| crystal | space group | system | theory | remark | result |
|---|---|---|---|---|---|
| α-aluminum(III) oxide | R-3c | Y-for-Al substitution complexed with a Si-for-Al substitution, charge -1, atom: O with 2 Al at 1.73 to 1.74 Å and 1 Y at 2.15 Å, 2.1 Å from the defect | HSE06 ΔSCF on r²SCAN geometries | such values missed their lab check | change in oxygen 1s binding energy from its perfect-crystal value -2.20 eV |
| 4H-SiC(0001) with one OH on every top-layer Si atom | - | ordered monolayer of the silanetriol C2H8O3Si (O-H* + R-Si(OH)3 → O-Si(OH)2R* + H2O, R = ethyl) | rev-vdW-DF2 | not checked against measurements; on the hexagonally stacked one of this polytype's two terraces; the silanes aren't cross-linked; a small difference, which magnifies errors | incremental reaction energy per added molecule (3.49 → 4.07 nm⁻², negative if exothermic) 0.7 eV; incremental reaction energy per added molecule (4.07 → 4.88 nm⁻², negative if exothermic) 2.4 eV |
| Ga2O3 (amorphous) | - | Ga atom (bonded to 5 O; 2.42 Å from the defect) at interstitial H (charge +1; as a hydroxyl; nearest metals Ga at 2.4 Å, Ga at 2.4 Å, Ga at 2.6 Å, Ga at 2.7 Å and Ga at 3.4 Å) | DFT (r2SCAN) | not checked against measurements; a learned potential made the glass; without the cell's charged background, about 0.2 eV higher per unit of positive charge; with the core hole its sign may differ | initial-state gallium 1s core-electron binding energy minus its mean value in the film without defects -0.11 eV; initial-state Ga 1s core-level binding energy shift relative to the same atom in the defect-free structure 0.57 eV |
| acetic acid adsorbed on β-Si3N4(0001) with 6.0 Cl and 6.0 NH per nm² | - | coverage 0.67 per nm², intact | r²SCAN+rVV10 | - | q_ads (Bader, net) -0.01 e; shift in the local vacuum level above the surface upon adsorption -0.21 eV |
| zinc-blende indium monophosphide | - | Na-for-In substitution, charge -1, spin 1/2, about C3v symmetry, nucleus: Na with 4 P at 2.66 to 2.79 Å, part of the defect, 2.79 Å from the atom with the most spin | hybrid DFT (HSE06) | the isotropic part lacks core polarization | principal ²³Na hyperfine coupling constant (smallest in magnitude) -5.06 MHz; ²³Na HFC principal value A_i (middle in magnitude) -5.06 MHz; A(²³Na) principal component of largest magnitude 15.6 MHz |
| MoN | Pnma | C trapped at a vacancy of Mo, C next to 1 N, host N displaced off the lattice sites | DFT (r2SCAN) | - | smallest ħω of the three localized C modes in a rigid host lattice 53 meV; C vibrational energy ħω (middle of three modes, frozen host lattice) 73 meV; highest vibrational mode energy ħω of C (host atoms fixed) 135 meV |
| W5Si3 | I4/mcm | W5Si3-type structure, in shear on (110) along [1-11], other stresses relaxed | RPBE | the same calculation in r2SCAN missed its lab check | ideal shear strength (ISS) taken as the first peak in true stress 16.6 GPa |
| amorphous In-Ga-Zn-O (In:Ga:Zn = 2:3:1) | - | O atom (neighbours In at 2.08 Å (which has 5 O), In at 2.08 Å (6 O), Zn at 2.15 Å (5 O), In at 2.50 Å (5 O); 3.76 Å from the defect) at an O vacancy (charge 0; the missing O was bonded to 3 In and 1 Ga; nearest metals In at 1.7 Å, In at 2.3 Å, Ga at 2.5 Å, Ga at 2.8 Å and In at 2.8 Å) | r²SCAN with half a core hole | such values missed their lab check; a learned potential made the glass | O K-edge onset energy relative to that of the same atom in the defect-free cell -1.27 eV; O K-edge absorption centroid shift relative to the same atom without the defect -0.44 eV |